Formula  Theory  Remark  Result
amorphous Ge-Se-Te (30 at.% Se and 23 at.% Te, balance Ge)  r2SCAN+rVV10  a learned potential made the glass; this method failed its lab check; its conductivities tend to be low  vibrational thermal conductivity at 100 K in the Allen–Feldman model 0.163 W m-1 K-1; vibrational thermal conductivity at 150 K in the Allen–Feldman model 0.173 W m-1 K-1; vibrational thermal conductivity at 200 K in the Allen–Feldman model 0.177 W m-1 K-1; vibrational thermal conductivity at 250 K in the Allen–Feldman model 0.179 W m-1 K-1; vibrational thermal conductivity at 400 K in the Allen–Feldman model 0.181 W m-1 K-1; vibrational thermal conductivity at 500 K in the Allen–Feldman model 0.182 W m-1 K-1
amorphous S-Ge (21 at.% Ge, balance S)  r2SCAN+rVV10  a learned potential made the glass; this method failed its lab check; its conductivities tend to be low  vibrational thermal conductivity at 100 K in the Allen–Feldman model 0.134 W m-1 K-1; vibrational thermal conductivity at 150 K in the Allen–Feldman model 0.147 W m-1 K-1; vibrational thermal conductivity at 200 K in the Allen–Feldman model 0.155 W m-1 K-1; vibrational thermal conductivity at 250 K in the Allen–Feldman model 0.159 W m-1 K-1; vibrational thermal conductivity at 400 K in the Allen–Feldman model 0.165 W m-1 K-1; vibrational thermal conductivity at 500 K in the Allen–Feldman model 0.166 W m-1 K-1
amorphous Al-Hf-Nb-O (cation ratio Al:Hf:Nb = 39:37:24)  r2SCAN+rVV10  a learned potential made the glass; this method failed its lab check; its conductivities tend to be low  vibrational thermal conductivity at 100 K in the Allen–Feldman model 0.385 W m-1 K-1; vibrational thermal conductivity at 150 K in the Allen–Feldman model 0.563 W m-1 K-1; vibrational thermal conductivity at 200 K in the Allen–Feldman model 0.704 W m-1 K-1; vibrational thermal conductivity at 250 K in the Allen–Feldman model 0.810 W m-1 K-1; vibrational thermal conductivity at 400 K in the Allen–Feldman model 0.990 W m-1 K-1; vibrational thermal conductivity at 500 K in the Allen–Feldman model 1.05 W m-1 K-1
amorphous Se-Ge-Sb (35 at.% Ge and 26 at.% Sb, balance Se)  r2SCAN+rVV10  a learned potential made the glass; this method failed its lab check; its conductivities tend to be low  vibrational thermal conductivity at 600 K in the Allen–Feldman model 0.183 W m-1 K-1